First-principles data

Ga2Pd4ScMg [R-3m] by DFT-r2SCAN -> DOS within ~0.4 eV of EF 0.421 states/eV per atom
InPdGd [P31m] by TASK -> DOS within ~0.4 eV of EF 0.469 states/eV per atom, spin polarization near EF -4.31 %, maximum atom-resolved spin moment 6.906 Bohr magnetons
VNb2Ta3C6 [C2/m], neutral niobium monovacancy (v_{Nb}), 36 atoms per supercell by TM -> DOS within ~0.4 eV of EF 0.343 states/eV per atom
AlFr2Sb2 [C2/c], substitutional lead on the aluminum site (PbAl), 1/6 substitution by DFT-r2SCAN (remark: doubtful: the average over energy may be far from the value at the Fermi level itself, and can even change the other way) -> DOS within ~0.4 eV of EF 0.752 states/eV per atom
GaPt2Mg [P4/mmm], substitutional silver on the platinum site (AgPt), 1/16 substitution by DFT-HSE06 -> DOS within ~0.4 eV of EF 0.224 states/eV per atom
In4Au4Cu3Co [P2/m] by vdW-DF-cx -> DOS within ~0.4 eV of EF 0.400 states/eV per atom
Ba5Ga5Sn [P-6m2], neutral Sn-on-Ga antisite (4-fold site), 33-atom cell by DFT-HSE06 -> DOS within ~0.4 eV of EF 0.275 states/eV per atom
NbTi2CN2 [I4mm] by DFT-r2SCAN -> DOS within ~0.4 eV of EF 0.339 states/eV per atom
Cr3Si-type AlMo3, substitutional indium on the aluminum site (InAl), 1/8 substitution by HSE03 -> DOS within ~0.4 eV of EF 0.390 states/eV per atom
Sn3Pd4LaBa2 [C222] by DFT-r2SCAN -> DOS within ~0.4 eV of EF 0.584 states/eV per atom
Hf2Ta2AlC3 [P63/mmc], Zr substituting for Hf, 6.25% Zr by DFT-HSE06 -> DOS within ~0.4 eV of EF 0.209 states/eV per atom
Pd6PtCr [P4/mmm] by r2SCAN+SOC -> DOS within ~0.4 eV of EF 1.252 states/eV per atom, maximum atom-resolved spin moment 3.462 Bohr magnetons, maximum magnitude of the site-projected orbital moment 0.105 Bohr magnetons